At the BEEF-vdW level, Al₂Si₂S₃O₃ [P1] (remark: doubtful: the cell and its end members may not have kept one structure) shows an energy of mixing from AlSiO3 and AlSiS3 in the P-31m structure of 107.8 meV/atom.